DFT results

Calculations on ZrCuSiAs-type LaZnAsO (temperature: 300, mass of: La, mass: 227.0) with Boltzmann equation in the hybrid HSE06, with La's mass set to 227 yield a wave-like tunneling fraction of κL at 300 K from the HSE06 Boltzmann transport equation with one element's atomic mass altered of 1.69 %, a proportion of heat-carrying phonon scattering due to 4-phonon interactions at 300 K (Peierls-Boltzmann equation, HSE06 hybrid functional, one element assigned a different mass) of 6.3 %, a Λ50% of κL accumulation (300 K, BTE, HSE06, one element's mass changed) of 20.2 nm, a κL along a at 300 K (HSE06 BTE, one element's mass changed) of 7.92 W/(m·K), a lattice thermal conductivity along the b axis at 300 K from the Boltzmann transport equation in HSE06 with the atomic mass of one element changed of 7.92 W/(m·K) and a lattice thermal conductivity along the c axis at 300 K (BTE, HSE06) with the atomic mass of one element altered of 2.29 W/(m·K). With Boltzmann equation in the hybrid HSE06, with Sn's mass set to 47.9, we obtain for monoclinic Ga₄SnO₈ (space group C2/m, #12) (temperature: 300, mass of: Sn, mass: 47.9) a wave-like tunneling fraction of κL at 300 K from the HSE06 Boltzmann transport equation with one element's atomic mass altered of 3.05 %, a proportion of heat-carrying phonon scattering due to 4-phonon interactions at 300 K (Peierls-Boltzmann equation, HSE06 hybrid functional, one element assigned a different mass) of 5.2 %, a Λ50% of κL accumulation (300 K, BTE, HSE06, one element's mass changed) of 49.2 nm, a κL along a at 300 K (HSE06 BTE, one element's mass changed) of 9.07 W/(m·K), a lattice thermal conductivity along the b axis at 300 K from the Boltzmann transport equation in HSE06 with the atomic mass of one element changed of 19.16 W/(m·K) and a lattice thermal conductivity along the c axis at 300 K (BTE, HSE06) with the atomic mass of one element altered of 11.30 W/(m·K). Calculations on Y3ScO6 (space group Ia-3) (temperature: 300, mass of: Sc, mass: 88.9) with Boltzmann equation in the hybrid HSE06, with Sc's mass set to 88.9 yield a wave-like tunneling fraction of κL at 300 K from the HSE06 Boltzmann transport equation with one element's atomic mass altered of 10.00 %, a proportion of heat-carrying phonon scattering due to 4-phonon interactions at 300 K (Peierls-Boltzmann equation, HSE06 hybrid functional, one element assigned a different mass) of 3.0 %, a Λ50% of κL accumulation (300 K, BTE, HSE06, one element's mass changed) of 74.5 nm, a κL along a at 300 K (HSE06 BTE, one element's mass changed) of 8.35 W/(m·K), a lattice thermal conductivity along the b axis at 300 K from the Boltzmann transport equation in HSE06 with the atomic mass of one element changed of 8.35 W/(m·K) and a lattice thermal conductivity along the c axis at 300 K (BTE, HSE06) with the atomic mass of one element altered of 8.35 W/(m·K). With Boltzmann equation in the hybrid HSE06, with Pb's mass set to 64, we obtain for monoclinic PbCu₂O₂ (space group C2/c, #15) (temperature: 300, mass of: Pb, mass: 64.0) a wave-like tunneling fraction of κL at 300 K from the HSE06 Boltzmann transport equation with one element's atomic mass altered of 5.36 %, a proportion of heat-carrying phonon scattering due to 4-phonon interactions at 300 K (Peierls-Boltzmann equation, HSE06 hybrid functional, one element assigned a different mass) of 14.5 %, a Λ50% of κL accumulation (300 K, BTE, HSE06, one element's mass changed) of 23.8 nm, a κL along a at 300 K (HSE06 BTE, one element's mass changed) of 3.36 W/(m·K), a lattice thermal conductivity along the b axis at 300 K from the Boltzmann transport equation in HSE06 with the atomic mass of one element changed of 4.04 W/(m·K) and a lattice thermal conductivity along the c axis at 300 K (BTE, HSE06) with the atomic mass of one element altered of 3.64 W/(m·K). Calculations on monoclinic Y₂Hf₃N₆ (space group C2/m, #12) (temperature: 300, mass of: Y, mass: 178.5) with Boltzmann equation in the hybrid HSE06, with Y's mass set to 178.5 yield a wave-like tunneling fraction of κL at 300 K from the HSE06 Boltzmann transport equation with one element's atomic mass altered of 10.30 %, a proportion of heat-carrying phonon scattering due to 4-phonon interactions at 300 K (Peierls-Boltzmann equation, HSE06 hybrid functional, one element assigned a different mass) of 17.4 %, a Λ50% of κL accumulation (300 K, BTE, HSE06, one element's mass changed) of 8.1 nm, a κL along a at 300 K (HSE06 BTE, one element's mass changed) of 4.70 W/(m·K), a lattice thermal conductivity along the b axis at 300 K from the Boltzmann transport equation in HSE06 with the atomic mass of one element changed of 3.50 W/(m·K) and a lattice thermal conductivity along the c axis at 300 K (BTE, HSE06) with the atomic mass of one element altered of 4.10 W/(m·K). Calculations on hexagonal AuGaO₂ (space group P6₃/mmc, #194) (temperature: 300, mass of: Au, mass: 63.5) with Boltzmann equation in the hybrid HSE06, with Au's mass set to 63.5 yield a wave-like tunneling fraction of κL at 300 K from the HSE06 Boltzmann transport equation with one element's atomic mass altered of 1.00 %, a proportion of heat-carrying phonon scattering due to 4-phonon interactions at 300 K (Peierls-Boltzmann equation, HSE06 hybrid functional, one element assigned a different mass) of 8.5 %, a Λ50% of κL accumulation (300 K, BTE, HSE06, one element's mass changed) of 65.9 nm, a κL along a at 300 K (HSE06 BTE, one element's mass changed) of 21.94 W/(m·K), a lattice thermal conductivity along the b axis at 300 K from the Boltzmann transport equation in HSE06 with the atomic mass of one element changed of 21.94 W/(m·K) and a lattice thermal conductivity along the c axis at 300 K (BTE, HSE06) with the atomic mass of one element altered of 32.33 W/(m·K). Calculations on orthorhombic MgGeN2 (space group Pna21) (temperature: 300, mass of: Ge, mass: 118.7) with Boltzmann equation in the hybrid HSE06, with Ge's mass set to 118.7 yield a wave-like tunneling fraction of κL at 300 K from the HSE06 Boltzmann transport equation with one element's atomic mass altered of 0.28 %, a proportion of heat-carrying phonon scattering due to 4-phonon interactions at 300 K (Peierls-Boltzmann equation, HSE06 hybrid functional, one element assigned a different mass) of 1.7 %, a Λ50% of κL accumulation (300 K, BTE, HSE06, one element's mass changed) of 387.5 nm, a κL along a at 300 K (HSE06 BTE, one element's mass changed) of 57.07 W/(m·K), a lattice thermal conductivity along the b axis at 300 K from the Boltzmann transport equation in HSE06 with the atomic mass of one element changed of 57.56 W/(m·K) and a lattice thermal conductivity along the c axis at 300 K (BTE, HSE06) with the atomic mass of one element altered of 62.62 W/(m·K).